Calculations on Co5ScZn7 [Imm2, No. 44] with r2SCAN meta-GGA yield a principal component of the electric field gradient at the scandium site of 1.60 ×10²¹ V/m², a scandium electric field gradient (EFG) asymmetry parameter of 0.34, a Sc NQCC (absolute value) of 8.51 MHz and a frequency of the uppermost Sc NQR line of 1.80 MHz.